First-principles data

Formula; Space group; Case; Theory; Remark; Result
alpha-aluminium oxide; R-3c; substitutional zinc on the aluminum site (Zn(Al)), in the growth that favours it most, with chemical potentials relative to the elements of -2.65 eV for Zn and -6.62 eV for Al; r²SCAN with HSE06 band edges + a polaron self-interaction correction; not checked against measurements; formation energy in the 0 charge state with the Fermi level at the valence band maximum 2.15 eV
gaseous Ta(NtBu)Cl⁻; -; doublet, anion of: (tert-butylimido)chlorotantalum; ωB97X-D3(BJ); -; "net Hirshfeld charge on the Ta atom -0.05 e; Hirshfeld charge of the tert-butylimido group -0.55 e; net Hirshfeld charge on the Cl atom -0.40 e; Hirshfeld spin population ρ_spin(Ta) 1.02; net spin on the NC(CH₃)₃ ligand by Hirshfeld partitioning -0.03; Hirshfeld spin population ρ_spin(Cl) 0.01"
copper (Cu); Fm-3m; Si substituting for Cu at the unstable stacking fault for 1/2[1-10] slip on (110); RPBE on r²SCAN geometries; not checked against measurements; ΔE_seg (site adjacent to the fault plane, nearest position, negative = segregation favored) -0.243 eV
gaseous Fe(CO)(NO)⁺; -; triplet, cation of: carbonyl(nitrosyl)iron; ωB97M-V//ωB97X-D3(BJ); "a ground state's spin is unsure; spin-contaminated"; quintet–triplet electronic energy gap (E_Q − E_T) 0.34 eV
β-trisilicon tetranitride; P6_3/m; silicon–nitrogen divacancy (v(Si)–v(N)), on the N site with 3 Si neighbours at a mean 1.73 Å, net spin 2 μB at charge +1 and 1 μB at charge 0; HSE; such barriers missed their lab check, and real ones can be far lower; Marcus barrier for hole capture in charge state 0 0.01 eV
rhombohedral YOF; R-3m; interstitial Zn; DD-RSH-CAM; -; "nearest-neighbor Zn-O distance (charge state +2) 1.90 Å; nearest-neighbor Zn-O distance (charge state 0) 2.41 Å"
gaseous HOCl⁺; -; doublet, cation of: hypochlorous acid; ωB97X-D3(BJ); -; zero-point energy 0.358 eV
gas-phase EI fragmentation BiBr2 + e⁻ → [BiBr]⁺ + Br + 2e⁻; -; -; PBE0-D3(BJ)//ωB97X-D3(BJ); not checked against measurements; thermochemical threshold E_th(0 K) 10.38 eV
amorphous SiO2 with 4.1 OH/nm²; -; "MoF6 adsorbed on a full inhibitor layer of acetylacetone (enol) (bound by Hacac → C5H7O2* + H*; 0.7 per nm²), 1.45 nm² cell, gas at 10 Pa"; transition-state theory on r²SCAN+rVV10; "not checked against measurements; one patch of a glass that a learned potential made; the slab has a lower form; with estimated vibrations"; lg θ_eq for molecular adsorption at 400 °C, with no reactions considered -6.8
I-doped Rh(110) (one substitutional dopant, site 5.2 Å below the surface); -; -; r²SCAN+rVV10 on rescaled rev-vdW-DF2 geometries; the same calculation in rev-vdW-DF2 missed its lab check on pure metals; substitution energy ΔE_sub (I source: HI gas minus 0.5 H2, Rh sink: solid Rh) 2.42 eV
a free-standing (011) film of 4 cation layers cut from polar orthorhombic (Pca21) Hf0.5Zr0.5O2; -; polar axis c, Hf and Zr in alternate planes, with 1 × (OH⁻ added on the positive face and H⁺ added on the negative face) per 37 Å² cell; r²SCAN+rVV10; not checked against measurements; "mean M–(μ_2-O) bond distance on the face with negative bound charge 2.04 Å; mean Bader charge q_B of oxygen with 2 cation neighbours at the negatively polarised face -1.30 e; mean M–(μ_3-O) bond distance on the face with negative bound charge 2.12 Å; mean Bader charge q_B of oxygen with 3 cation neighbours at the negatively polarised face -1.31 e; mean bond distance to the cations for 2-coordinate OH on the negatively polarised face 2.21 Å; average Bader charge of OH coordinated to 2 cations on the negatively polarized surface -0.71 e"
B3-type AlN with cation-site occupancies of 8.33% Mg and 8.33% Si; -; stress-free, one quasi-random Al40Mg4Si4N48 cell; r²SCAN+rVV10; -; average volume per cation 20.89 Å³
the gas-phase dissociation TiHCl → TiCl + H; -; -; r²SCAN-D4//ωB97X-D3(BJ); not checked against measurements; dissociation energy at 0 K 2.68 eV
lone Co adatom on stepped Pt(111) at the B step (triangular microfacet); -; -; transition-state theory on PBEsol; the same calculation in r2SCAN+rVV10 missed its lab check on barriers; "hop frequency per pathway for crossing the descending step at 25 °C 5500 s⁻¹; hop frequency per pathway for crossing the descending step at 100 °C 310000 s⁻¹; hop frequency per pathway for crossing the descending step at 250 °C 3.1e+07 s⁻¹; hop frequency per pathway for crossing the descending step at 400 °C 4e+08 s⁻¹"
amorphous HfO2 with 6.7 OH/nm²; -; "reaction O-H* + HfI4 → O-HfI3* + HI at a full inhibitor layer of ethanol (bound by EtOH + OH* → C2H5O* + H2O; 5.9 per nm²), less one molecule per cell,, 1.19 nm² cell"; HSE06-D3(BJ)//r²SCAN+rVV10; "not checked against measurements; one patch of a glass that a learned potential made"; overall energy change of reaction from isolated reactants to isolated products 0.27 eV
[Fe(C2H4N4)(OH)(H2O)4]²⁺(aq); -; "octahedral, sextet, ligand bound by 1 ring N, protonated at ring N; ligand, in any protonation state: 3-amino-1,2,4-triazole"; B3LYP-D4/C-PCM with no outer waters; -; "oxygen–hydrogen bond length for the most positive hydrogen 0.972 Å; E_ZPE 497.3 kJ mol⁻¹; iron coordination number (CN) 6"
ruthenium monosilicide (RuSi); Pm-3m; bound F–vacancy pair, with the vacancy on the Ru site,, F next to 3 Si and 1 Ru, including the vacancy's formation, F taken from HF with release of H2, removed Ru referred to the pure element; PBEsol on rescaled r²SCAN geometries; not checked against measurements; "heat of solution without zero-point correction 4.39 eV; energy of solution corrected for zero-point vibrations using r2SCAN frequencies 4.32 eV"
ZrO2:La (12.5 cat%) in the monoclinic P21/c phase with compensating V_O on 3.12% of sites; -; clamped to the polar phase's (001) plane at -2% biaxial strain, in its own lowest orientation, one quasi-random Zr28La4O62 cell; DFT-LDA; not checked against measurements; "shortest axis of the pseudocubic unit cell 4.992 Å; pseudocubic lattice parameter b_pc, with a_pc ≤ b_pc ≤ c_pc 5.099 Å; longest pseudocubic axis 5.406 Å"
dissociative electron capture by gaseous SiH2FCl to give SiHFCl⁻ and atomic hydrogen; -; -; ωB97M-V//ωB97X-D3(BJ); not checked against measurements; thermochemical threshold E_th(0 K) 1.84 eV
Sr-Au-Al compound SrAu2Al2; P4/nmm; r2SCAN structure; LAK; -; "ballistic conductance per unit area across the (001) plane 0.292 ×10¹⁵ S/m²; ballistic conductance per unit area across the (100) plane 0.633 ×10¹⁵ S/m²; ballistic conductance per unit area across the (110) plane 0.602 ×10¹⁵ S/m²; ballistic conductance per unit area across the (101) plane 0.607 ×10¹⁵ S/m²; ballistic conductance per unit area across the (111) plane 0.590 ×10¹⁵ S/m²"
H2S/anatase TiO2(101) adsorption system with a bare substrate; -; coverage 0.86 per nm², intact; r²SCAN+rVV10; -; "Bader charge on the adsorbate (net, positive for electron loss) 0.08 e; shift in the local vacuum level above the surface upon adsorption -0.22 eV"
polar orthorhombic (Pca21) Hf0.5Zr0.5O2 with Nb on 6.25% of the cation sites and N on 3.12% of the anion sites; -; stress-free, one quasi-random Hf15Zr15Nb2O62N2 cell; r²SCAN; not checked against measurements; average ion-clamped dielectric constant ε_∞ 5.08
the reaction cyclo[C(CHCH3)CHCHCHCH]* → cyclo[C(CHCH3)CCHCHCH]* + H* on Ni/Si-terminated NiSi(111); -; -; harmonic transition-state theory on r²SCAN+rVV10//rev-vdW-DF2; "the same calculation in rev-vdW-DF2 missed its lab check on barriers; the surface itself rearranges"; "log10(k_f/s⁻¹) at 200 °C -2.5; log10(k_f/s⁻¹) at 300 °C 0.0; log10(k_f/s⁻¹) at 400 °C 1.8; log10 k_b (s⁻¹ per site, unit coverages) at 300 °C -4.2; log₁₀ of the surface reaction probability per collision from the gas phase at 300 °C 0.0"
Nb; Im-3m; free-standing 2.35 nm thick (110) film, 10 atomic layers, 300 K, current along [1-1-1]; PBEsol + non-self-consistent spin-orbit coupling on rescaled r²SCAN geometries; not checked against measurements; "ballistic conductance per unit width 44.5 G₀/nm; G_ballistic/A 1.48 ×10¹⁵ S/m²; ballistic conductance per unit area relative to bulk 0.774; σ/σ_bulk (same constant τ) 0.636"